When Mo(NH<sub>2</sub>)I<sub>4</sub>* → Mo(NH<sub>2</sub>)I<sub>3</sub>* + I* on the Mo/N-terminated β-Mo<sub>2</sub>N(001) surface is calculated with r2SCAN+rVV10//rev-vdW-DF2 (remark: this method puts whole depositions too far uphill; the program warned about an electronic state; close to its periodic image, so may depend on the cell's size), the surface reaction energy ΔE, each adsorbate in its own cell is -1.42 eV. We ran r2SCAN+rVV10 on single-atom Au on a suspended graphene monolayer with a 21.8° misorientation tilt grain boundary built from pentagons and heptagons (remark: not checked against measurements) and found that its cross-layer diffusion barrier starting at the landing site is 6.92 eV. We ran binary-encounter-Bethe (BEB) theory on Hartree-Fock orbitals with an ωB97M-V threshold on gaseous MoF(NH2) (name: amidofluoromolybdenum) (remark: not checked against measurements; Hartree-Fock's electronic state may differ from DFT's) and found that its total electron-impact ionization cross section at 8 eV is 0.00430 Å², its total electron-impact ionization cross section at 10 eV is 0.244 Å², its total electron-impact ionization cross section at 12 eV is 0.647 Å², its total electron-impact ionization cross section at 15 eV is 1.53 Å², its total electron-impact ionization cross section at 20 eV is 3.19 Å² and its total electron-impact ionization cross section at 30 eV is 5.61 Å². We ran r2SCAN on an O atom (bonded to 3 In and 1 Zn; 2.91 Å from the defect) at an O vacancy holding two H (charge 0; as two H on metals; the missing O was bonded to 1 In and 3 Zn; nearest metals Zn at 1.9 Å, Zn at 2.1 Å, Zn at 2.2 Å, In at 2.3 Å and Zn at 3.0 Å) in amorphous In-Zn oxide (In:Zn = 1:3) (remark: not checked against measurements; a learned potential made the glass; with the core hole its sign may differ) and found that its initial-state O 1s core-level binding energy shift relative to the O average in the defect-free film is 0.06 eV and its initial-state oxygen 1s core-electron binding energy minus that of the same atom without the defect is 0.01 eV. When the mean spectrum of 8 random O atoms in amorphous In-Ga-Zn-O (In:Ga:Zn = 1:2:1) (defect-free, quenched sample 2, 1 eV broadening, energy scale calibrated to ZnO's measured peak) is calculated with LAK with a full core hole on r2SCAN geometries (remark: such values missed their lab check; a learned potential made the glass), the oxygen K-edge XAS onset (0.25 Mb cross-section threshold) is 531.92 eV, the O K-edge XAS centroid (528–548 eV) is 538.68 eV, the E<sub>peak</sub> (O K-edge XAS, peak 1 of 2) is 535.0 eV and the position of the 2nd of 2 oxygen K-edge absorption peaks is 537.6 eV. When the gas-phase reaction Ir(Me-amd)(CO)2 → Ir(Me-amd)(CO) + CO (Me-amd: N,N'-dimethylacetamidinate) is calculated with rev-vdW-DF2//PBE0-D3(BJ) (remark: not checked against measurements), the Δ<sub>r</sub>H(298 K) is 286.3 kJ mol⁻¹. We ran rev-vdW-DF2//r2SCAN+rVV10 on the reaction Mo(PhEt)2 → Mo(PhEt)* + PhEt* (Mo(PhEt)2 = bis(ethylbenzene)molybdenum) at a full inhibitor layer of trimethoxy(propyl)silane (bound by Si(nPr)(OMe)3 → SiC5H13O2* + CH3O*; 1.7 per nm²), less one molecule per cell, on pristine (100) surface of TiN (1.78 nm² cell) (remark: not checked against measurements; its electronic state is in doubt) and found that its ΔE, separated reactants → adsorbed products is -0.83 eV. When an Al atom (bonded to F and 2 C, and to O of the surface) of intact adsorbed AlMe2F on SiO<sub>2</sub>(101) (α-cristobalite, single SiOH: 4.9 nm⁻²) (coverage 0.61 per nm²) is calculated with r2SCAN ΔSCF on r2SCAN+rVV10 geometries (remark: its lab check passed, but had no case like this; its calibration, in a metal, may not carry over), the binding energy E<sub>b</sub> of the aluminum 2p3/2 level with respect to the vacuum level of the surface without adsorbates (calibrated to one measured line) is 79.32 eV. We ran r2SCAN on a free-standing 1.86 nm thick (111) film of Cu [Fm-3m] (9 atomic layers, with 9 F atoms/nm² adsorbed in an ordered layer on the top face, 300 K, current along [10-1], by projection on atomic spheres) and found that its G<sub>layer</sub>/G<sub>total</sub> (ballistic, layer 6 from the top) is 11.4 %, its G<sub>layer</sub>/G<sub>total</sub> (ballistic, layer 7 from the top) is 11.5 %, its G<sub>layer</sub>/G<sub>total</sub> (ballistic, layer 8 from the top) is 10.9 % and its G<sub>layer</sub>/G<sub>total</sub> (ballistic, layer 9 from the top) is 11.1 %. When the gas-phase dissociative ionization e⁻ + OEt → C2H5⁺ + O + 2 e⁻ (parent molecule: ethoxyl radical) is calculated with ωB97M-V//ωB97X-D3(BJ) (remark: not checked against measurements; a structure keeps a stray imaginary mode), the 0 K thermochemical threshold energy is 12.02 eV. We ran r2SCAN+rVV10//rev-vdW-DF2 on the CoH(PF<sub>3</sub>)<sub>4</sub> adsorbate on the Co/Si-terminated CoSi(100) facet (remark: the same calculation in rev-vdW-DF2 missed its lab check on binding energies; the slab's lower magnetic state isn't used) and found that its ΔG of adsorption at 200 °C and a pressure of 10 Pa, harmonic adsorbate model is 0.50 eV, its ΔG of adsorption at 300 °C and a pressure of 10 Pa, harmonic adsorbate model is 0.77 eV and its ΔG of adsorption at 400 °C and a pressure of 10 Pa, harmonic adsorbate model is 1.05 eV. We ran rev-vdW-DF2 on the band of the bend of OH bonded to Hf (one mode per cell) at the reacting site before the step OH* + aniline → NHPh* + H2O on hydroxylated monoclinic HfO2(-111), with 2.3 terminal OH and 2.3 bridging OH per nm² (1.3 nm² cell) (remark: not checked against measurements) and found that its IR intensity per cell from the dynamic dipole normal to the surface is 23 km/mol. We ran RPBE + defect scattering theory on sulfur on the aluminum site (SAl) in AlRu [Pm-3m] (remark: not checked against measurements) and found that its residual resistivity per atomic percent in the dilute limit is 2.85 μΩ cm per at.%. We ran rev-vdW-DF2 on the decomposition of chemisorbed or physisorbed AlF<sub>2</sub> to surface-bound AlF and F on Al/Co-terminated CoAl(110) (remark: this method missed its lab check) and found that its E<sub>a</sub> from the adsorbed reactant is 0.66 eV. When wurtzite AlN with 16.7% Y on the cation sublattice ((0001) film at -1% biaxial strain, one quasi-random Al40Y8N48 cell, uniform polarization reversal through the layered hexagonal structure) is calculated with HSE06 on r2SCAN+rVV10 geometries, the computed bandgap energy (at the transition state) is 3.4 eV. We ran r2SCAN on a Ga atom (bonded to 4 O; 3.37 Å from the defect) at an O vacancy (charge +2; the missing O was bonded to 2 In and 1 Zn; nearest metals In at 2.3 Å, In at 2.6 Å, Zn at 2.8 Å, Ga at 2.9 Å and Ga at 3.4 Å) in amorphous In-Ga-Zn-O (In:Ga:Zn = 3:2:1) (remark: not checked against measurements; a learned potential made the glass; without the cell's charged background, about 0.2 eV higher per unit of positive charge; with the core hole its sign may differ) and found that its initial-state Ga 1s core-level binding energy shift relative to the Ga average in the defect-free film is -0.29 eV and its initial-state gallium 1s core-electron binding energy minus that of the same atom without the defect is 0.36 eV. We ran rev-vdW-DF2 on the H<sub>2</sub>O<sub>2</sub>/Ni(111) adsorption system (remark: this method missed its lab check on binding energies) and found that its ΔG of adsorption at 200 °C and a pressure of 10 Pa, harmonic adsorbate model is 0.53 eV, its ΔG of adsorption at 300 °C and a pressure of 10 Pa, harmonic adsorbate model is 0.75 eV and its ΔG of adsorption at 400 °C and a pressure of 10 Pa, harmonic adsorbate model is 0.97 eV. We ran ωB97M-V/SMD//B3LYP-D4 with 12 explicit outer waters on the aqueous conversion of [Hf(OH)<sub>4</sub>(H<sub>2</sub>O)<sub>2</sub>] and C<sub>2</sub>H<sub>8</sub>O<sub>7</sub>P<sub>2</sub> into [Hf(C<sub>2</sub>H<sub>5</sub>O<sub>7</sub>P<sub>2</sub>)(OH)(H<sub>2</sub>O)<sub>3</sub>] with elimination of 2 H<sub>2</sub>O (ligand, in any protonation state: 1-hydroxyethane-1,1-diphosphonate) (remark: not checked against measurements, and ωB97M-V/SMD's mean absolute error on binding constants is 1.8 log units) and found that its log K<sub>eq</sub> at 25 °C is 16.9 and its standard reaction free energy ΔG° at 25 °C is -96.5 kJ mol⁻¹. When the reaction Zr(OiPr)* + F* + iPrOH(g) → Zr(OiPr)2* + HF(g) at a top Zr atom (originally bonded to 6 F) on β-phase ZrF<sub>4</sub>(100) (1.54 nm² cell) is calculated with HSE06-D3(BJ)//r2SCAN+rVV10 (remark: not checked against measurements; a state may be metastable), the reaction energy of the ligand's uptake is 0.14 eV. We ran scalar-relativistic MP2 on an isolated system of one neutral oxygen atom and one neutral titanium atom (lowest electronic state found, head-on collision, by centre-of-mass energy) (remark: not checked against measurements) and found that its classical turning point at 1000 eV is 0.3619 Å and its classical turning point at 3000 eV is 0.2231 Å. When a (1 0 2) slab of Rh<sub>2</sub>Si [Pnma] (outer planes as cut: Si/Si2/Si/Rh at depths of 0.0/0.2/0.4/0.6 Å, axes: 5.5 × 3.9 × 7.4 Å) is calculated with optB88-vdW//rev-vdW-DF2 (remark: not checked against measurements), the γ<sub>surf</sub> (at mid-range chemical potentials) is 2.0 J m⁻². When the reaction Ru(chd)(CO)3(g) + SiH3CH3(g) → RuSi(s) + chd(g) + 1/6 C6H6(g) + 3 CO(g) + 5/2 H2(g) (chd: 1,3-cyclohexadiene) is calculated with rev-vdW-DF2 (remark: this method missed its lab check, putting depositions too far uphill), the reaction energy from total electronic energies is 2.22 eV, the ΔG at 200 °C with each gas at 1 bar is -1.07 eV, the ΔG at 300 °C with each gas at 1 bar is -1.67 eV and the ΔG at 400 °C with each gas at 1 bar is -2.27 eV. When the vapor-phase conversion of Zn(CH<sub>3</sub>)<sub>2</sub> and OH into Zn(CH<sub>2</sub>)(CH<sub>3</sub>) and H<sub>2</sub>O by an abstraction mechanism is calculated with transition-state theory with Eckart tunneling on ωB97M-V//ωB97X-D3(BJ) (remark: overstated, as the saddle lies below the reactants), the log10 of the ratio of reaction rate to collision rate at 100 °C in the high-pressure limit is -1.1, the log10 of the ratio of reaction rate to collision rate at 200 °C in the high-pressure limit is -1.4, the log10 of the ratio of reaction rate to collision rate at 300 °C in the high-pressure limit is -1.6 and the log10 of the ratio of reaction rate to collision rate at 400 °C in the high-pressure limit is -1.7. When a single Ru adatom on a pseudomorphic Pt monolayer on Ru(0001) is calculated with transition-state theory on RPBE with r2SCAN+rVV10's prefactor (remark: not checked against measurements; the added element's arrangement is assumed; only a scale, as the barrier is under 3 kT), the k<sub>hop</sub> per path along the easiest direction (T = 250 °C) is 9.6e+10 s⁻¹ and the k<sub>hop</sub> per path along the easiest direction (T = 400 °C) is 1.9e+11 s⁻¹. When gas-phase ligand exchange between TaBr<sub>5</sub> and Si<sub>2</sub>H<sub>6</sub> to form TaHBr<sub>4</sub> and SiH<sub>3</sub>SiH<sub>2</sub>Br is calculated with PW6B95-D3(BJ)//ωB97X-D3(BJ) (remark: not checked against measurements), the Δ<sub>r</sub>H(298 K) is 34.0 kJ mol⁻¹. We ran HSE06 at r2SCAN's lattice on oxygen on the carbon site (OC) in 4H-SiC (4H polytype, charge +2, C3v symmetry, atom: the defect's O, with 4 Si as neighbours) and found that its Einstein wavenumber ν̃_E in the stiffest direction with the remaining atoms held fixed is 389 1/cm. When the reaction Si2H6(g) + H* → SiH3* + SiH4(g) (exchange with a surface group; the molecule's Si atom bonds to the surface group's H atom, and the rest of the molecule stays on the surface) at a surface P atom on InP(001)-(2×2):H (one H on each dimer, 1.39 nm² cell) is calculated with r2SCAN+rVV10, the saddle-point distance R(Si···H) of the bond formed in the reaction is 1.75 Å, the Si-Si distance at the transition state (a bond that the reaction breaks) is 2.75 Å, the saddle-point distance R(P···H) of the bond broken in the reaction is 1.79 Å and the lower bound for the imaginary frequency ν‡ at the saddle point is 747 1/cm. We ran LAK on r2SCAN geometries on an O atom (bonded to 1 In and 3 Zn at 1.96 to 2.17 Å) in amorphous In-Zn oxide (In:Zn = 1:1) (defect-free, quenched sample 2) (remark: such values missed their lab check; a learned potential made the glass; the sign means little, as η is near 1) and found that its electric quadrupole coupling constant C_Q of the O-17 nucleus is 2.15 MHz. We ran B2GP-PLYP-D3(BJ)//ωB97X-D3(BJ) on electron-attachment-induced dissociation of gaseous OsBr into Os⁻ and a neutral bromine atom (remark: not checked against measurements; includes a large, rough spin-orbit shift) and found that its 0 K thermochemical threshold energy is 2.13 eV. We ran PBE0-D3(BJ) on the gas-phase reaction SeCl2 + NH3 → SeCl(NH2) + HCl and found that its imaginary frequency of the transition state (absolute value) is 692 1/cm, its d<sub>TS</sub>(N-H), breaking bond is 1.305 Å, its d<sub>TS</sub>(Se-Cl), breaking bond is 2.936 Å, its TS Cl-H bond distance (bond being made) is 1.524 Å and its TS Se-N bond distance (bond being made) is 1.881 Å. We ran r2SCAN+rVV10 on 2L GaSe in the parallel AbbA BccB structure (sites lettered from the bottom, anions in capitals, in an applied vertical field D/ε0, positive upward, atoms held fixed) (remark: not checked against measurements) and found that its computed band gap under an applied electric field of 2 V/nm is 1.973 eV. We ran HISS on a C vacancy near the interface of SiO<sub>2</sub> on the (0001) and (000-1) faces of 4H-SiC (1.3 Å into the 4H-SiC from interface 1, the Si face, (0001), of 4H-SiC against SiO2, at a site bonded to 4 Si) (remark: one site in one model; includes a wider rearrangement of the stack; the same calculation in HSE06 missed its lab check) and found that its E<sub>t</sub> − E<sub>v</sub> (0/-2), 4H-SiC is 3.26 eV.